K2SrZn2O4 (C2/m) by hybrid DFT (HSE06) => calculated E_g^dir 3.56 eV, calculated band-gap energy (incl. SOC) 3.52 eV